Simulation summary

Q: What does r²SCAN+rVV10 give for Cs3Pa3US8 (R-3m)?
A: The electrons per atom (filled shells, Cs 5p) is 6.0, the band centre from the Fermi level (filled shells, Cs 5p) is -10.19 eV, the electrons per atom (filled shells, Pa 6d) is 2.5, the electrons per atom (filled shells, Pa 5f) is 1.8, the band centre from the Fermi level (filled shells, Pa 5f) is -1.20 eV and the electrons per atom (filled shells, U 6d) is 2.2.

Q: What does r²SCAN give for Sc2TiPt9 (P4/mmm, tetragonal)?
A: The colour CIELAB (L*) is 82, the colour CIELAB (a*) is -2, the colour CIELAB (b*) is -1 and the colour CIELAB (C*) is 2.